Crystal & System & Theory & Shortest chlorine–molybdenum distance, from the molecule to the surface [Å] & Shortest Mo–Mo distance between the molecule and the surface [Å] & Mo height of the precursor above the pristine layer's top heavy atom [Å] & Adsorbate net charge from Bader analysis [e] \\
\hline
clean Mo(110) surface & MoCl5 adsorbed on a full inhibitor layer of (dimethylamino)trimethylsilane (bound by SiMe3(NMe2) → SiC5H14N* + ½ H2; 2.0 per nm²), less one molecule per cell,, surface cell area 1.54 nm² & r2SCAN+rVV10 & 2.45 & 2.63 & -2.5 & -1.97 \\